Computed values

Crystal & Symmetry & Case & Method & Result \\
\hline
Ta$_2$CTe$_2$ & R$\bar{3}$m & - & rev-vdW-DF2 & average volume per atom 19.4 Å^3/atom \\
TaMoC & P4/nmm & - & r2SCAN & E$_f$ -0.47 eV per atom \\
AlNbO$_3$ & P2$_1$ & H$_{\mathrm{i}}$ center & r2SCAN, against HSE06's band edges & defect donor level below the conduction band edge 0.88 eV; deepest defect energy level (above the VBM or below the CBM, whichever is closer) 0.88 eV; acceptor ionization energy ΔE$_A$ from the valence band edge 1.51 eV; formation energy of H_i⁺ at the VBM 0.75 eV \\
KGd$_2$H$_2$S$_2$ & I4/mmm & - & r2SCAN & G 25 GPa; elastic modulus 66 GPa \\